First-principles data

With HSE06-D3(BJ)//r2SCAN+rVV10, we obtain for the reaction [C7H5O2]* + MoO2Cl2 → Cl* + [C7H5O2]MoO2Cl at a full inhibitor layer of benzoic acid (bound by PhCOOH + OH* → C7H5O2* + H2O; 3.4 per nm²) on amorphous SiO2 with 4.1 OH per 100 Å² of surface (1.45 nm² cell) (remark: not checked against measurements; one patch of a glass that a learned potential made; the slab has a lower form) a reaction energy (from the separated reactants to the separated products) of 0.72 eV. Calculations on the reaction Mo(cht)(CO)2* + H2 → Mo(cht)(CO)2(H2) (which leaves the surface) on a-HfO2:OH (6.7 per nm²) with Mo(cht)(CO)2* from the Mo(cht)(CO)3 → Mo(cht)(CO)2* + CO step (1.19 nm² cell, gas at 10 Pa) with transition-state theory on HSE06-D3(BJ)//r2SCAN+rVV10 (remark: not checked against measurements; one patch of a glass that a learned potential made; the precursor's own reaction is doubtful; the reference surface relaxed to a lower form; the surface rearranged as it relaxed) yield a Arrhenius activation energy of desorption of the gaseous product (250 °C) of 1.16 eV and a log10 of the rate constant of desorption of the gaseous product in s⁻¹ (250 °C) of 6.6. With transition-state theory on rev-vdW-DF2//r2SCAN+rVV10, we obtain for the reaction [C3H7O]* + MoO2Cl2 → Cl* + [C3H7O]MoO2Cl at a full inhibitor layer of isopropanol (bound by iPrOH → C3H7O* + ½ H2; 5.0 per nm²), less one molecule per cell, on TiN(100) (clean surface) (1.78 nm² cell, gas at 10 Pa) (remark: not checked against measurements; in the adsorbed product the ligand only bridges to the surface; with estimated vibrations) a log10 of the reverse rate constant in s⁻¹ (400 °C) of 12.7. With transition-state theory on optB88-vdW//r2SCAN+rVV10, we obtain for H2 adsorbed on β-Si3N4(0001) with 6.0 OH and 6.0 NH per nm², carrying the product of Ru(chd)(CO)3 → Ru(chd)(CO)2* + CO (1.50 nm² cell) (remark: not checked against measurements; the reference surface relaxed to a lower form; the slab has a lower form) a log10 of the rate constant of molecular desorption in s⁻¹ (150 °C) of 12.8, a log10 of the rate constant of molecular desorption in s⁻¹ (250 °C) of 12.9, a log10 of the rate constant of molecular desorption in s⁻¹ (350 °C) of 12.9 and a log10 of the rate constant of molecular desorption in s⁻¹ (450 °C) of 12.8. Calculations on the reaction Mo(CO)2(NO)* + H2 → Mo(CO)(NO)(H2)* + CO on amorphous WO3 with 4.1 OH per nm² (a model of tungsten's native oxide), carrying the product of O-H* + Mo(MeCp)(CO)2(NO) → O-Mo(CO)2(NO)* + MeCpH (1.46 nm² cell) with HSE06-D3(BJ)//r2SCAN+rVV10 (remark: not checked against measurements; an approximate top, which may be no true saddle; one patch of a glass that a learned potential made; the precursor's own reaction is doubtful) yield a transition-state energy (relative to the separated reactants) of 0.95 eV. Calculations on the reaction MoCl5 → MoCl4* + Cl* at a full inhibitor layer of aniline (bound by aniline → C6H6N* + ½ H2; 3.9 per nm²) on Cu (100), bare (1.01 nm² cell, gas at 10 Pa) with transition-state theory on rev-vdW-DF2//r2SCAN+rVV10 (remark: not checked against measurements; from a constrained structure, not a true saddle; the adsorbed precursor is ionized, so this holds only at about one per cell; the inhibitors move aside, over an unknown barrier; the top may be a constrained point on the way into the layer; with estimated vibrations) yield a Arrhenius activation energy of the reaction from the adsorbed state (400 °C) of 1.46 eV, a log10 of the rate constant of the reaction from the adsorbed state in s⁻¹ (400 °C) of 1.9 and a log10 of the forward rate per site in s⁻¹, ignoring the reverse reaction (400 °C) of -4.4. Calculations on bis(tert-butylimido)bis(dimethylamido)molybdenum adsorbed on amorphous RuO2 film on Ru(0001) bearing 3.8 OH/nm² (model of the native oxide on Ru) (1.57 nm² cell) with transition-state theory on r2SCAN+rVV10 (remark: not checked against measurements; includes a change of the surface's moments; one patch of a glass that a learned potential made) yield a Arrhenius activation energy of molecular desorption (250 °C) of 3.39 eV, a log10 of the prefactor of molecular desorption in s⁻¹ (250 °C) of 23.8, a log10 of the rate constant of molecular desorption in s⁻¹ (150 °C) of -16.5, a log10 of the rate constant of molecular desorption in s⁻¹ (250 °C) of -8.8, a log10 of the rate constant of molecular desorption in s⁻¹ (350 °C) of -3.6 and a log10 of the rate constant of molecular desorption in s⁻¹ (450 °C) of 0.2. With transition-state theory on r2SCAN+rVV10, we obtain for H2 adsorbed on a full inhibitor layer of (diethylamino)trimethylsilane (bound by SiMe3(NEt2) → C4H10N* + SiC3H9*; 1.3 per nm²) on Mo (110), bare (1.54 nm² cell, gas at 10 Pa) (remark: this method missed its lab check on layers' densities and losses) a log10 of the equilibrium fractional coverage by the intact molecule, ignoring reactions (250 °C) of -8.4. With transition-state theory on HSE06-D3(BJ)//r2SCAN+rVV10, we obtain for the reaction WOCl4 → WOCl3* + Cl* at a full inhibitor layer of aniline (bound by aniline + OH* → C6H6N* + H2O; 4.5 per nm²) on amorphous Al2O3 with 7.2 OH per 100 Å² of surface (1.11 nm² cell, gas at 10 Pa) (remark: not checked against measurements; from a constrained structure, not a true saddle; its electronic state is in doubt; one patch of a glass that a learned potential made; the final products' energy is unknown; the slab has a lower form; with estimated vibrations) a log10 of the net rate per site in s⁻¹, ignoring competing reactions (250 °C) of -37.0, a log10 of the net rate per site in s⁻¹, ignoring competing reactions (400 °C) of -29.2 and a log10 of the net rate per site in s⁻¹, ignoring competing reactions (550 °C) of -24.2. With transition-state theory on rev-vdW-DF2//r2SCAN+rVV10, we obtain for H2O adsorbed on a full inhibitor layer of 1-hexyne (bound by BuCCH → C6H9* + ½ H2; 5.4 per nm²) on bare W(110) (1.48 nm² cell, gas at 10 Pa) (remark: r2SCAN+rVV10 missed its lab check on layers' densities and losses) a log10 of the equilibrium fractional coverage by the intact molecule, ignoring reactions (250 °C) of -8.0. With RPBE//r2SCAN+rVV10, we obtain for the reaction C5H7N2* + H2O → IMe + OH* at a full inhibitor layer of 1,3-dimethylimidazol-2-ylidene (bound by IMe → C5H7N2* + ½ H2; 3.8 per nm²) on bare Ru(0001) (1.57 nm² cell) (remark: r2SCAN+rVV10 missed its lab check on layers' densities and losses) an activation barrier (from the adsorbed state) of 2.03 eV, a transition-state energy (relative to the separated reactants) of 1.97 eV, a reaction energy (from the separated reactants to the adsorbed products) of 1.19 eV, a reaction energy (from the separated reactants to the separated products) of 0.04 eV, a reaction energy (from the separated reactants to the separated products, with the surface annealed) of -0.69 eV and a desorption energy of the gaseous product of -1.15 eV. Calculations on the reaction aniline → NHPh* + H* (by N-H scission) on H-terminated Ge(100)-(2×1), one H per surface dimer atom (1.28 nm² cell) with optB88-vdW//r2SCAN+rVV10 (remark: r2SCAN+rVV10 missed its lab check on barriers) yield an activation barrier (from the adsorbed state) of 0.98 eV and a transition-state energy (relative to the separated reactants) of 0.49 eV.